Calculated properties

Task: estimate the r2SCAN+rVV10 result for a surface W atom (bonded to H and 10 W; level with the adsorbate-free surface's top heavy atom; one of 4 alike) beside the adsorbed product of the step SiH3* → SiH2* + H* (earlier: SiH4 dissociates at its bond to H) on pristine tungsten (110) substrate (coverage 0.88 per nm²) (remark: the product may have lower forms).
Answer: r(W-H) 1.89 Å, minimum W–W bond length 2.68 Å and longest W–W bond length 3.17 Å